Q: What does transition-state theory on optB88-vdW//r2SCAN+rVV10 (no better than guessing on published processes) give for the initial uptake of HfCl4 with no inhibitor on clean copper (110) versus OH-terminated amorphous SiO₂ (4.1 OH/nm²) (precursor partial pressure 10 Pa) (remark: r2SCAN+rVV10 missed its lab check on sticking probabilities; first steps on ideal surfaces, not a film's selectivity; one patch of a glass that a learned potential made; the slab has a lower form; this approach missed its lab check on selectivity; uptake on Cu(110) may be too high)?
A: The log10 of the ratio of the uptake rate on Cu(110) to that on SiO₂ at 150 °C is 0.0.